First-principles data

| Crystal | Symmetry | System | Theory | Remark | Magnetization M [μB per atom] |
|---|---|---|---|---|---|
| C14 Fe$_{2}$Ti | - | -0.8% biaxial strain in the (0001) plane | r2SCAN | doubtful | 1.00 |
| Mn$_{3}$CoLi$_{2}$O$_{8}$ | R3m, rhombohedral | -1% biaxial strain in the (0001) plane | BLYP+U | - | 0.43 |
| Ni$_{3}$PdCo$_{2}$Ru$_{2}$ | Pmm2, orthorhombic | on the lattice of Fe2Co2PdNi3 | PBEsol | doubtful | 0.49 |
| CoMnAs | P4/nmm, tetragonal | - | AM05 | - | 1.03 |
| MnZnTe$_{2}$ | Pmmm, orthorhombic | +1.5% biaxial strain in the (010) plane | PBE | - | 0.00 |
| ZnFeSSe | Cm, monoclinic | +2.4% biaxial strain in the (001) plane | PBE | - | 0.00 |
| Y3Co6Sn5 | Immm | - | PBE | - | 0.00 |
| VBaF$_{7}$ | P2$_{1}$/m, monoclinic | - | r2SCAN | - | 0.00 |
| PbSrRu2O6 | Imm2 | - | revPBE | - | 0.35 |
| VMoSSe3 | P3m1 | at the lattice parameters of WMoSSe3 | r2SCAN | - | 0.17 |
| Co3NiCu4 | C2 | +1% biaxial strain in the (100) plane | PW91 | - | 0.66 |
| CrSrSi$_{3}$O$_{9}$ | Cc, monoclinic | - | r2SCAN | - | 0.14 |
| Fe$_{2}$Cs$_{3}$F$_{7}$ | I4/mmm, tetragonal | - | r2SCAN | - | 0.00 |
| CaFe2TiO6 | R3 | - | TPSS | - | 0.00 |
| Al2RuFeO6 | R3 | - | WC | - | 0.32 |
| FePd3Cu3Al | P-4m2 | - | PBE | - | 0.45 |
| OsCaO$_{2}$Se | P4/mmm, tetragonal | on the lattice of CaOsO2S | PBE | - | 0.05 |
| Fe2PtNi | P2/m | - | PBEsol | - | 1.60 |
| NiCl$_{2}$ | Fm-3m, cubic | - | rev-vdW-DF2 | - | 0.67 |
| Ni$_{6}$PtFe | P4/mmm, tetragonal | +2.25% shear strain between [100] and [001] | r2SCAN | - | 0.97 |
| rock-salt SmO | - | - | r2SCAN | - | 2.91 |
| V$_{4}$NiSr$_{5}$O$_{14}$ | P1, triclinic | - | r2SCAN | - | 0.25 |
| PdCo$_{2}$ | Cmcm, orthorhombic | spins ferromagnetic | PBEsol | - | 1.26 |
| HfV2O6 | P-3m1 | - | PBEsol | - | 0.22 |